compound & symmetry & system & functional & remark & result \\
\hline
Y2V2O7 & Fd-3m & Mg substituting for V, 1 in 8 & r²SCAN+rVV10 & - & energy of substitution 0.53 eV \\
K2Li3Br5 & C2/m & (010) surface, 8.4 Å film & r²SCAN+D4 & - & calculated band gap 5.03 eV \\
tetragonal ordered Zr$_3$In$_{0.75}$Ga$_{0.25}$ & P4/mmm, tetragonal & point defect $\mathrm{In_{Zr}}^{×}$ (site 2 of 5), 32-atom cell, chemical potentials of the pure elements & MACE-MPA-0 (machine-learned potential) & - & energy of formation -0.16 eV \\
tetragonal HfGeS & P4/nmm, tetragonal & - & DFT-PBEsol & - & formation enthalpy -1.17 eV per atom \\
orthorhombic FeAg$_6$Cu$_2$ & Fmmm, orthorhombic & - & EAM (force field) & - & incompressibility 118 GPa \\
tetragonal Sr$_2$CuO$_2$ClI & I4mm, tetragonal & - & SevenNet-l3i5 (machine-learned potential) & - & incompressibility 23 GPa \\
rhombohedral Al$_3$B$_4$N$_6$As & R3m, rhombohedral & point defect $\mathrm{P_{N}}$ (site 1 of 6), with 4.17% phosphorus & vdW-DF-cx & - & mean density of states in a window of roughly ±0.4 eV centred on E$_F$ 0.048 states/eV per atom \\
orthorhombic CsPdCl$_3$ (110) & Ibam, orthorhombic & 8.3 Å thick & DFT-HSE06 & - & calculated band gap 3.01 eV \\
monoclinic CoNi$_3$Ge$_4$ & Pm, monoclinic & - & DFT-HSE06 & - & mean density of states in a window of roughly ±0.4 eV centred on E$_F$ 0.227 states/eV per atom \\
rhombohedral Zr$_2$IrCo & R-3m, rhombohedral & point defect $\mathrm{Co_{Zr}}^{×}$, 32-atom supercell & DFT-PBEsol & - & mean density of states in a window of roughly ±0.4 eV centred on E$_F$ 0.778 states/eV per atom; spin polarization ratio near the Fermi energy -4.79 %; net magnetic moment of the simulation cell (spin only) 1.492 Bohr magnetons; largest on-site spin moment 1.346 Bohr magnetons \\
In3PAs2 & Pm & Te substituting for P (site 1 of 2), 1 in 4 & DFT-r2SCAN & - & calculated energy of the lowest unoccupied state relative to the highest occupied state 0.000 eV \\
Mg2Zn3S4Se & Cm & neutral S vacancy (site 3 of 4), 30-atom cell & vdW-DF-cx & - & calculated width of the largest electronic gap close to E$_F$ 2.197 eV; calculated energy of the lowest unoccupied state relative to the highest occupied state 2.197 eV \\
Si5C3 & I-42m & neutral Si interstitial, 32-atom cell, C-rich & DFT-HSE06 & doubtful: it includes the strain energy of another functional's geometry & energy of formation 5.48 eV \\
tetragonal TaIrZn$_2$ & I-4m2, tetragonal & - & r²SCAN+D3(BJ)+SOC & - & calculated band gap 0.29 eV \\
rhombohedral CsRhSeS & R3m, rhombohedral & - & DFT-HSE06 & - & calculated band gap 1.95 eV \\
tetragonal WVO$_4$ (001) & P-42$_1$m, tetragonal & 11.1 Å thick & rMS-RPBEl & - & mean density of states in a window of roughly ±0.2 eV centred on E$_F$ 0.149 states/eV per atom; spin polarization ratio near the Fermi energy 28.90 %; largest on-site spin moment 1.907 Bohr magnetons \\